DFT results

With DFT-r2SCAN, we obtain for Na₂CdPd₂O₆ (#12) a closest Pd–O contact distance of 2.02 Å, a closest Cd–O contact distance of 2.22 Å and a closest Na–O contact distance of 2.33 Å.

With DFT-r2SCAN, we obtain for Sc₅In₂Ga₂ (#64) a smallest gallium–gallium separation d_min of 2.51 Å, a closest Sc–Ga contact distance of 2.77 Å and a closest Sc–In contact distance of 2.96 Å.

Calculations on CoU₂F₁₀·8H₂O (#14) with r2SCAN+U+rVV10 yield a closest O–H contact distance of 0.97 Å, a closest H–F contact distance of 1.66 Å, a closest Co–O contact distance of 2.08 Å and a closest U–F contact distance of 2.20 Å.

With DFT-r2SCAN, we obtain for Pb5Zr3Ti2O15 (R3m) a closest Ti–O contact distance of 1.87 Å, a closest Zr–O contact distance of 2.00 Å and a closest Pb–O contact distance of 2.40 Å.

Calculations on Cr₃Rh (#223) with DFT-r2SCAN yield a smallest chromium–chromium separation d_min of 2.37 Å and a closest Cr–Rh contact distance of 2.65 Å.

Calculations on ScMnPd₆ (#123) with DFT-r2SCAN yield a closest Mn–Pd contact distance of 2.76 Å, a smallest palladium–palladium separation d_min of 2.76 Å and a closest Sc–Pd contact distance of 2.79 Å.

With DFT-r2SCAN, we obtain for Nb₂CuZn (#123) a closest Nb–Cu contact distance of 2.75 Å and a smallest zinc–zinc separation d_min of 2.80 Å.

Calculations on Ti₆GaAs₂ (#189) with DFT-r2SCAN yield a closest Ti–Ga contact distance of 2.50 Å and a closest Ti–As contact distance of 2.59 Å.

With r2SCAN+rVV10, we obtain for C12H17NO6 (P21) a closest H–O contact distance of 0.97 Å, a closest H–N contact distance of 1.03 Å, a closest C–H contact distance of 1.08 Å, a closest C–O contact distance of 1.22 Å and a smallest carbon–carbon separation d_min of 1.39 Å.

Calculations on Ba₂Sr₆Ca₃ (#166) with DFT-r2SCAN yield a closest Sr–Ca contact distance of 4.13 Å, a smallest barium–barium separation d_min of 4.26 Å and a smallest strontium–strontium separation d_min of 4.26 Å.

Calculations on CdGaF₅·7H₂O (#2) with r2SCAN+rVV10 yield a closest O–H contact distance of 0.97 Å, a closest H–F contact distance of 1.63 Å, a closest Ga–F contact distance of 1.87 Å and a closest Cd–O contact distance of 2.24 Å.

Calculations on V₂CuAl (#123) with DFT-r2SCAN yield a closest Cu–Al contact distance of 2.55 Å and a smallest vanadium–vanadium separation d_min of 2.55 Å.

With r2SCAN+rVV10, we obtain for C₂₄H₃₈N₂O₄ (#2) a closest H–N contact distance of 1.04 Å, a closest C–H contact distance of 1.08 Å, a closest C–O contact distance of 1.26 Å and a smallest carbon–carbon separation d_min of 1.37 Å.

With DFT-r2SCAN, we obtain for potassium cyanate (#46) a closest C–N contact distance of 1.19 Å, a closest C–O contact distance of 1.22 Å and a closest K–N contact distance of 2.90 Å.

With DFT-r2SCAN, we obtain for MnAu7 (Fm-3m) a smallest gold–gold separation d_min of 2.91 Å and a closest Mn–Au contact distance of 2.91 Å.

Calculations on Pt₁₅ZnSn₄ (#123) with DFT-r2SCAN yield a smallest platinum–platinum separation d_min of 2.75 Å, a closest Pt–Zn contact distance of 2.75 Å and a closest Pt–Sn contact distance of 2.80 Å.

Calculations on GaIrSe₃ (#11) with r2SCAN+rVV10 yield a closest Ga–Se contact distance of 2.36 Å and a closest Ir–Se contact distance of 2.46 Å.

With DFT-r2SCAN, we obtain for Ba₂RhIrSn₄ (#38) a closest Rh–Sn contact distance of 2.73 Å, a closest Ir–Sn contact distance of 2.75 Å, a closest Ba–Rh contact distance of 3.42 Å and a closest Ba–Ir contact distance of 3.43 Å.

With DFT-r2SCAN, we obtain for La2Cu3Ga2 (C2/m) a smallest copper–copper separation d_min of 2.37 Å, a closest Cu–Ga contact distance of 2.51 Å and a closest La–Cu contact distance of 3.08 Å.

With DFT-r2SCAN, we obtain for K₃Nd₂HoO₆ (#12) a closest Ho–O contact distance of 2.30 Å, a closest Nd–O contact distance of 2.41 Å and a closest K–O contact distance of 2.78 Å.

With DFT-r2SCAN, we obtain for Pd2Zn (Pnma) a closest Pd–Zn contact distance of 2.57 Å.

Calculations on Li₃Fe₂Cl₈ (#12) with r2SCAN+U yield a closest Fe–Cl contact distance of 2.26 Å and a closest Li–Cl contact distance of 2.53 Å.

Calculations on PrCuIn (#189) with DFT-r2SCAN yield a closest Cu–In contact distance of 2.79 Å and a closest Pr–Cu contact distance of 3.09 Å.

With DFT-r2SCAN, we obtain for Na₃Y(BO₃)₂ (#14) a closest B–O contact distance of 1.37 Å, a closest Y–O contact distance of 2.24 Å and a closest Na–O contact distance of 2.27 Å.

Calculations on robinsonite (Pb₄Sb₆S₁₃) with r2SCAN+rVV10 yield a closest Sb–S contact distance of 2.42 Å and a closest Pb–S contact distance of 2.77 Å.

Calculations on Sc₂HfPd₃Ge₃ (#38) with DFT-r2SCAN yield a closest Pd–Ge contact distance of 2.56 Å, a closest Hf–Ge contact distance of 2.78 Å and a closest Sc–Ge contact distance of 2.81 Å.

With DFT-r2SCAN, we obtain for Sr₂PtZn₇ (#115) a closest Pt–Zn contact distance of 2.55 Å, a smallest zinc–zinc separation d_min of 2.55 Å and a closest Sr–Zn contact distance of 3.29 Å.

With DFT-r2SCAN, we obtain for Ba₂MgIn (#63) a closest Mg–In contact distance of 2.98 Å and a closest Ba–In contact distance of 3.73 Å.

Calculations on HfReSi2 (Pbam) with DFT-r2SCAN yield a smallest silicon–silicon separation d_min of 2.35 Å, a closest Re–Si contact distance of 2.41 Å and a closest Hf–Si contact distance of 2.72 Å.

With DFT-r2SCAN, we obtain for NaLi₂Sb (#225) a closest Li–Sb contact distance of 2.95 Å and a closest Na–Li contact distance of 2.95 Å.

With DFT-r2SCAN, we obtain for Na₃Sr(BO₃)₂ (#164) a closest B–O contact distance of 1.36 Å, a closest Na–O contact distance of 2.33 Å, a closest Sr–O contact distance of 2.47 Å and a closest Na–B contact distance of 2.73 Å.

Calculations on Ag₂NiRhO₄ (#10) with r2SCAN+U yield a closest Rh–O contact distance of 1.99 Å, a closest Ni–O contact distance of 2.02 Å and a closest Ag–O contact distance of 2.07 Å.